First-principles data

rutile GeO$_{2}$, substitutional Sc on the Ge site (ScGe), charge 0, spin 1/2, about Cs symmetry, nucleus: Ge with 6 O at 1.81 to 1.95 Å, 1.95 Å from the atom with the most spin by DD-PBE0 on HSE06 geometries -> ⁷³Ge NQCC (eQV_zz/h) 25.4 MHz, Voronoi spin population of the atom -0.008 electrons